HSE gives Ga2TiO5 in Cmcm a net magnetization of 0.00 μB per atom.